silver, neutral interstitial Ag, pure-element reservoirs, 27-atom supercell by SCC-DFTB (tight binding) => energy of formation 2.1 eV
BiSbSe2Te (space group No. 160) by r2SCAN+rVV10 => harmonic average of the effective mass of holes over crystal directions 0.300 m_0
ordered AlP0.25Sb0.5As0.25 (space group No. 25) by DFT (r2SCAN) => highest phonon frequency at q = 0 for the cell used in the calculation 389.5 cm⁻¹, ΔH_mix relative to Al4PAs3 (Pmm2) and Al4PSb3 (Pmm2) 29.62 meV per atom
Cu2ZnGeTe4 (space group No. 82), Co substituting for Cu (site 1 of 2), +0.8% equibiaxial strain parallel to (001), Co doping level 25% by DFT (r2SCAN) (remark: doubtful: the moment doesn't fit the electron count, so bands are partly filled on this k-mesh) => net spin magnetic moment per cell 2.125 μ_B, maximum spin magnetic moment on a single atom 1.976 μ_B
(001)-oriented cubic dititanium carbide surface, film thickness 4.3 Å by DFT (PBE) => near-Fermi-level density of states (DOS, window half-width ≈ 0.2 eV) 0.623 states/eV per atom
1T-tin disulfide, atomically thin sheet, 4-layer by PET-MAD-S 1.6+D3(BJ) (machine-learned potential) => energy of cleavage 0.3 J/m^2
ordered Hf0.5Ti0.5N (space group No. 187) by DFT (PBE) => bulk modulus K 261 GPa
B2 ScRh (space group Pm-3m), neutral Rh vacancy, 32-atom cell by DFT (LDA) (remark: doubtful) => net spin magnetic moment per cell 0.002 μ_B, maximum spin magnetic moment on a single atom 0.000 μ_B
CsRbO2 (space group Imm2), (100) surface, 10.5 Å film by TPSS (remark: doubtful: it includes the strain energy of another functional's geometry) => surface energy σ 0.3 J/m^2
TaSTe (space group F-43m) by PET-OMAD-S (machine-learned potential) => cell volume per atom 23 Å³/atom
MnS2 (space group Pa-3), Fe substituting for Mn, 25% Fe by DFT (PBE) => cell parameter a 5.493 angstrom, avg. dopant–NN distance (6 neighbors) 2.272 angstrom, relative change in mean atomic volume -1.409 %
thallium bismuth sulfide (space group No. 166) by GLLB-SC => theoretical direct band gap 0.866 eV; vs experimental value: band gap = 0.4 eV